DFT results

- tetragonal strontium titanium oxide (I4/mcm), Ni-for-Ti substitution (Ni_Ti), M_tot = 1 μ_B at q = -1, M_tot = 2 μ_B at q = -2: r2SCAN meta-GGA (remark: one charge is never the lowest (negative U); depends on the cell's size; may include a distortion of the host itself) mass-weighted displacement ΔQ between the charge states (-1/-2) 2.31 amu^½ Å, largest displacement of an atom between the charge states (-1/-2) 0.16 Å
- GaSb (F-43m) at a substitutional Te doping level of 2.7×10²⁰ cm⁻³ (Sb-site dopant fraction x = 1.56%), periodic doping, neutral charge state, lattice vectors held at pristine r2SCAN+rVV10 values, SOC off: r2SCAN meta-GGA (remark: not checked against measurements; the sampled k-points may miss some valleys) Fermi level above the conduction band edge 0.445 eV